First-principles data

TlSb2O6 [P-31m] by DFT (LDA) → ΔEf -1.47 eV/atom